DFT results

crystal  symmetry  functional  result
Ta2S3  P2_1/m  r2SCAN+rVV10  elastic shear modulus 56 GPa; Young modulus 144 GPa
Ba2CdAs2  Cmc2_1  a fit to the RPA's screening (on r2SCAN's bands)  inverse screening radius 1.17 Å⁻¹